{"formula": "cubic molybdenum", "sg": "Im-3m, No. 229", "case": "atomic sulfur adsorbed on the (110) surface, unreconstructed, with the step along [1-11], on the vicinal (5 4 -1) surface with terraces 11.5 Å wide, one S per 8.1 Å of step, with S at the step, bonded to 1 Mo of the terrace, 1 Mo of the step's edge and 2 Mo of the step's foot", "xc": "PBEsol", "remark": "not checked against measurements", "energy relative to its best terrace site [eV]": 0.09}
{"formula": "cubic ruthenium aluminide", "sg": "Pm-3m, No. 221", "case": "atomic oxygen adsorbed on the (110) surface, unreconstructed, with the step along [1-11], on the vicinal (5 4 -1) surface with terraces 10.9 Å wide, one O per 10.3 Å of step, with O at the step, bonded to 1 Al of the step's edge, 1 Al of the terrace and 1 Ru of the step's edge", "xc": "r2SCAN+rVV10 on rescaled PBEsol geometries", "remark": "not checked against measurements; run without spin, though a magnetic state may lie lower", "energy relative to its best terrace site [eV]": 0.09}